Relaxed structures from a DFT study of Li on Ga's site next to Si on Ga's site in Ga2O3 (C2/m); at a 4-fold site of Ga and a 6-fold site of Ga

They can include metastable forms, forms that only their symmetry keeps from distorting, and reference structures, such as a clean host or a free molecule. Many lattices were held, and may come from another functional. Learned potentials proposed many of the starting structures, and made any amorphous part.

A supercell with the defect (30 Ga, 1 Li, 48 O and 1 Si atoms, charge -1), relaxed in r2SCAN:
80
Lattice="-7.5171 -1.5199 5.6388 -6.1283 7.5996 -0.0022 -4.7395 -7.5996 -5.6432" pbc="T T T"
O -8.849 -3.025 -5.309
Ga -6.978 -6.098 -4.62
Ga -6.942 -3.042 -4.62
O -5.053 -6.054 -4.245
O -11.186 -1.528 -4.234
Ga -4.067 -4.529 -3.974
Ga -10.165 -3.034 -3.988
Ga -10.214 0.008 -3.992
O -7.36 -7.585 -3.387
O -7.282 -4.536 -3.439
O -7.306 -1.513 -3.448
O -9.721 -6.097 -2.199
O -9.69 -3.04 -2.212
O -3.457 -1.562 -2.236
O -9.713 0.003 -2.222
O -9.731 3.065 -2.204
Ga -6.813 -4.519 -1.674
Ga -12.946 -3.036 -1.652
Ga -6.811 -1.448 -1.675
Si -6.832 1.51 -1.699
Ga -12.97 0.016 -1.638
O -5.966 0.173 -1.462
O -5.936 2.877 -1.45
O -11.959 -4.572 -1.399
O -5.838 -2.982 -1.378
O -11.964 -1.505 -1.351
O -11.973 1.539 -1.364
Ga -10.056 -4.562 -1.055
Ga -3.911 -2.951 -1.063
Ga -10.045 -1.514 -1.054
Li -3.869 0.032 -1.096
Ga -10.049 1.537 -1.073
Ga -10.097 -7.614 -1.043
O -8.054 1.536 -0.566
O -8.165 -4.565 -0.372
O -14.304 -3.027 -0.367
O -8.149 -1.516 -0.364
O -14.307 -0.007 -0.303
O -8.14 4.524 -0.346
O -1.971 0.001 -0.243
O -10.214 -3.036 0.339
O -10.17 0.023 0.332
O -10.222 -6.095 0.372
O -4.083 -1.639 0.405
O -16.357 -1.502 0.376
O -4.077 1.644 0.389
O -10.185 2.978 0.354
Ga -8.328 -3.057 1.039
Ga -14.45 -1.533 1.045
Ga -8.298 -0.041 1.043
Ga -14.455 1.516 1.032
Ga -8.316 3.092 1.04
Ga -8.38 6.123 1.034
O -12.552 -4.524 1.338
O -6.392 -0.019 1.338
O -6.414 3.044 1.349
O -6.425 -3.074 1.371
O -12.539 -1.502 1.375
O -12.558 1.493 1.35
Ga -5.405 1.517 1.641
Ga -11.544 3.008 1.642
Ga -11.527 -3.024 1.701
Ga -5.408 -1.553 1.66
Ga -11.501 0.003 1.686
O -8.6 1.524 2.123
O -8.675 -4.591 2.187
O -8.667 -1.543 2.193
O -8.685 4.565 2.226
O -14.805 0.014 2.347
O -10.912 0.088 3.376
O -11.145 3.012 3.437
O -11.111 6.065 3.453
Ga -8.23 1.504 3.935
Ga -8.31 -1.551 4.003
Ga -14.37 2.997 3.963
O -7.256 -0.028 4.238
O -13.386 4.524 4.257
Ga -11.408 1.433 4.576
Ga -11.472 4.537 4.59
O -9.521 1.564 5.274

A supercell with the defect (30 Ga, 1 Li, 48 O and 1 Si atoms, charge -1), relaxed in HSE06:
80
Lattice="-7.5171 -1.5199 5.6388 -6.1283 7.5996 -0.0022 -4.7395 -7.5996 -5.6432" pbc="T T T"
O -8.843 -3.02 -5.297
Ga -6.972 -6.1 -4.617
Ga -6.939 -3.044 -4.618
O -5.043 -6.057 -4.249
O -11.176 -1.524 -4.241
Ga -4.07 -4.531 -3.975
Ga -10.169 -3.033 -3.991
Ga -10.212 0.009 -3.99
O -7.334 -7.585 -3.384
O -7.253 -4.536 -3.436
O -7.284 -1.512 -3.448
O -9.747 -6.097 -2.205
O -9.712 -3.037 -2.214
O -3.484 -1.567 -2.246
O -9.735 0.004 -2.218
O -9.761 3.069 -2.202
Ga -6.805 -4.516 -1.671
Ga -12.939 -3.034 -1.65
Ga -6.816 -1.445 -1.673
Si -6.839 1.512 -1.704
Ga -12.962 0.018 -1.635
O -5.983 0.172 -1.464
O -5.945 2.876 -1.451
O -11.961 -4.567 -1.393
O -5.848 -2.977 -1.37
O -11.978 1.541 -1.357
O -11.969 -1.503 -1.346
Ga -10.056 -4.561 -1.06
Ga -3.916 -2.943 -1.067
Ga -10.048 -1.512 -1.052
Li -3.86 0.032 -1.122
Ga -10.052 1.541 -1.071
Ga -10.097 -7.616 -1.046
O -8.062 1.54 -0.58
O -8.168 -4.563 -0.383
O -14.303 -3.027 -0.377
O -8.153 -1.513 -0.367
O -8.145 4.519 -0.356
O -14.308 -0.006 -0.314
O -1.967 0 -0.249
O -10.211 -3.035 0.348
O -10.168 0.021 0.344
O -10.22 -6.093 0.379
O -4.076 -1.655 0.423
O -16.353 -1.501 0.383
O -4.069 1.658 0.404
O -10.184 2.969 0.373
Ga -8.327 -3.057 1.045
Ga -14.448 -1.536 1.041
Ga -14.456 1.519 1.029
Ga -8.316 3.095 1.046
Ga -8.374 6.125 1.034
Ga -8.298 -0.047 1.056
O -12.547 -4.528 1.333
O -6.386 -0.021 1.333
O -12.559 1.494 1.344
O -6.409 3.047 1.343
O -6.422 -3.077 1.369
O -12.537 -1.503 1.369
Ga -5.413 1.519 1.634
Ga -11.553 3.004 1.644
Ga -11.535 -3.027 1.693
Ga -5.413 -1.557 1.657
Ga -11.513 0.004 1.68
O -8.573 1.522 2.129
O -8.657 -4.59 2.189
O -8.644 -1.546 2.204
O -8.656 4.567 2.229
O -14.798 0.015 2.341
O -10.938 0.092 3.366
O -11.166 3.008 3.438
O -11.137 6.061 3.452
Ga -8.216 1.507 3.94
Ga -8.293 -1.553 4.012
Ga -14.37 2.993 3.965
O -7.257 -0.026 4.246
O -13.39 4.516 4.262
Ga -11.401 1.426 4.573
Ga -11.475 4.531 4.589
O -9.519 1.565 5.263

A supercell with the defect (30 Ga, 1 Li, 48 O and 1 Si atoms, charge -1), relaxed in PBEsol:
80
Lattice="-7.5171 -1.5199 5.6388 -6.1283 7.5996 -0.0022 -4.7395 -7.5996 -5.6432" pbc="T T T"
O -8.848 -3.026 -5.31
Ga -6.977 -6.097 -4.618
Ga -6.941 -3.042 -4.617
O -5.05 -6.055 -4.245
O -11.183 -1.526 -4.234
Ga -4.066 -4.531 -3.972
Ga -10.165 -3.034 -3.988
Ga -10.211 0.008 -3.991
O -7.366 -7.585 -3.388
O -7.288 -4.536 -3.439
O -7.312 -1.512 -3.449
O -9.717 -6.096 -2.2
O -9.684 -3.038 -2.212
O -3.446 -1.562 -2.236
O -9.706 0.005 -2.221
O -9.724 3.065 -2.203
Ga -6.812 -4.517 -1.676
Ga -12.945 -3.035 -1.655
Ga -6.816 -1.447 -1.677
Si -6.837 1.508 -1.7
Ga -12.969 0.017 -1.641
O -5.961 0.165 -1.461
O -5.936 2.882 -1.45
O -11.962 -4.57 -1.4
O -5.841 -2.98 -1.38
O -11.967 -1.504 -1.352
O -11.977 1.541 -1.365
Ga -10.057 -4.561 -1.058
Ga -3.912 -2.95 -1.066
Ga -10.047 -1.512 -1.055
Li -3.868 0.029 -1.094
Ga -10.053 1.538 -1.073
Ga -10.098 -7.615 -1.047
O -8.06 1.535 -0.554
O -8.164 -4.563 -0.372
O -14.302 -3.027 -0.368
O -8.15 -1.515 -0.362
O -14.305 -0.007 -0.305
O -8.14 4.524 -0.344
O -1.972 0.001 -0.244
O -10.215 -3.036 0.338
O -10.173 0.023 0.333
O -10.223 -6.095 0.37
O -4.082 -1.634 0.402
O -16.356 -1.503 0.373
O -4.076 1.64 0.388
O -10.188 2.981 0.354
Ga -8.327 -3.056 1.043
Ga -14.446 -1.535 1.043
Ga -8.297 -0.04 1.049
Ga -14.454 1.517 1.03
Ga -8.316 3.092 1.045
Ga -8.378 6.123 1.035
O -12.549 -4.526 1.339
O -6.389 -0.018 1.339
O -6.423 -3.073 1.371
O -12.535 -1.504 1.376
O -12.556 1.492 1.35
O -6.412 3.045 1.35
Ga -5.405 1.519 1.641
Ga -11.547 3.008 1.644
Ga -11.525 -3.028 1.704
Ga -5.406 -1.554 1.659
Ga -11.502 0.003 1.691
O -8.606 1.524 2.126
O -8.681 -4.591 2.186
O -8.675 -1.542 2.195
O -8.691 4.567 2.226
O -14.813 0.012 2.338
O -10.908 0.083 3.379
O -11.139 3.012 3.437
O -11.106 6.065 3.452
Ga -8.228 1.505 3.937
Ga -8.309 -1.551 4.004
Ga -14.374 2.998 3.961
O -7.257 -0.028 4.236
O -13.388 4.522 4.254
Ga -11.407 1.431 4.573
Ga -11.474 4.536 4.586
O -9.52 1.561 5.275

A supercell with the defect (30 Ga, 1 Li, 48 O and 1 Si atoms, charge -1), relaxed in RPBE:
80
Lattice="-7.5171 -1.5199 5.6388 -6.1283 7.5996 -0.0022 -4.7395 -7.5996 -5.6432" pbc="T T T"
O -8.863 -3.034 -5.327
Ga -6.991 -6.097 -4.614
Ga -6.952 -3.04 -4.609
O -5.064 -6.052 -4.227
O -11.197 -1.53 -4.218
Ga -4.063 -4.528 -3.973
Ga -10.16 -3.035 -3.985
Ga -10.216 0.007 -3.994
O -7.414 -7.583 -3.381
O -7.347 -4.536 -3.435
O -7.358 -1.51 -3.437
O -9.672 -6.097 -2.202
O -9.639 -3.041 -2.218
O -3.401 -1.54 -2.227
O -9.664 0.004 -2.233
O -9.669 3.068 -2.214
Ga -6.821 -4.514 -1.682
Ga -12.954 -3.036 -1.659
Ga -6.804 -1.438 -1.677
Si -6.823 1.504 -1.693
Ga -12.975 0.018 -1.643
O -5.924 0.174 -1.461
O -5.924 2.879 -1.456
O -11.959 -4.573 -1.412
O -5.829 -2.981 -1.398
O -11.962 -1.505 -1.365
O -11.97 1.544 -1.376
Ga -10.095 -7.616 -1.054
Ga -10.051 -4.563 -1.063
Ga -3.9 -2.946 -1.075
Ga -10.038 -1.513 -1.066
Li -3.874 0.026 -1.07
Ga -10.042 1.539 -1.089
O -8.036 1.527 -0.543
O -8.153 -4.566 -0.36
O -14.297 -3.029 -0.356
O -8.135 -1.515 -0.36
O -14.298 -0.008 -0.292
O -8.128 4.53 -0.331
O -1.977 0.001 -0.239
O -10.224 -3.038 0.327
O -10.182 0.026 0.318
O -10.193 2.992 0.332
O -10.231 -6.099 0.361
O -4.101 -1.601 0.372
O -16.367 -1.505 0.364
O -4.092 1.613 0.364
Ga -8.332 -3.056 1.043
Ga -8.304 -0.032 1.042
Ga -14.456 1.513 1.041
Ga -8.394 6.125 1.04
Ga -14.454 -1.535 1.055
Ga -8.323 3.092 1.051
O -12.556 -4.519 1.357
O -6.425 -3.073 1.38
O -12.538 -1.505 1.385
O -6.4 -0.016 1.355
O -12.554 1.488 1.368
O -6.42 3.042 1.366
Ga -5.397 1.516 1.645
Ga -11.534 3.008 1.641
Ga -11.511 -3.023 1.717
Ga -5.4 -1.55 1.659
Ga -11.487 -0.004 1.705
O -8.659 1.528 2.127
O -8.722 -4.593 2.191
O -8.72 -1.54 2.186
O -8.751 4.567 2.23
O -14.836 0.007 2.359
O -10.862 0.059 3.389
O -11.088 3.008 3.429
O -11.059 6.066 3.446
Ga -8.241 1.5 3.932
Ga -8.336 -1.552 3.992
Ga -14.376 2.998 3.959
O -7.258 -0.034 4.223
O -13.385 4.528 4.239
Ga -11.403 1.425 4.564
Ga -11.468 4.536 4.576
O -9.513 1.56 5.291
